r2SCAN predicts that P2 S1 Se3 Y6 (space group C2/m, #12) has a calculated energy gap of 0.00 eV.

r²SCAN+rVV10 gives Ag1 Ca1 Cl6 Rb2 (space group P4/mmm, #123) a shortest Ag–Cl bond length of 2.49 Å, a shortest Ca–Cl bond length of 2.61 Å and a shortest Rb–Cl bond length of 3.58 Å.

r2SCAN predicts that Al1 Cu1 Pt1 (space group Fdd2, #43) has a bare Drude plasma energy of 4.79 eV, a smallest principal Drude plasma energy ħω_p of 3.19 eV, an energy of the lowest plasmon mode of 18.74 eV, a quasi-static Q$_{LSPR}$ (−ε$_1$/ε$_2$) at 633 nm of 0.21, a solar absorptance of an opaque sample of 42 % and a daylight transmittance of a 10 nm film of 27 %.

r²SCAN+U gives Co1 Hg1 O8 Pu2 (space group Cmmm, #65) a ΔE$_{hull}$ of 157 meV atom⁻¹ and a volumetric mass density of 9.01 g/cm^3.

r2SCAN predicts that Au6 Ca1 Mg1 (space group P4/mmm, #123) has a real permittivity ε′ at 633 nm of -17 and an imaginary relative permittivity (2nk) at 633 nm of 7.9.

r2SCAN gives Cu3 Ge4 La2 Mg1 (space group P-4m2, #115) an interband ε$_2$ at 0.5 eV of 84, an interband ε$_2$ at 0.75 eV of 36, an interband ε$_2$ at 1 eV of 16, an interband ε$_2$ at 1.25 eV of 14, an interband ε$_2$ at 1.5 eV of 18 and an interband ε$_2$ at 2 eV of 19.

r2SCAN gives B12 La1 Sr1 (space group Fm-3m, #225) (remark: metallic, and in good metals electrons carry most of the heat) a K/μ of 1.28, a longitudinal sound velocity of 9.16 km/s, a v$_t$ of 5.67 km/s, a Debye sound velocity v$_D$ of 6.25 km/s, a Debye characteristic temperature of 855 K and a glass limit of κ$_{lat}$ of 2.4 W m⁻¹ K⁻¹.

r²SCAN with spin–orbit coupling gives N2 O1 Zr2 (space group P1, #1) a r2SCAN gap with SOC of 2.10 eV.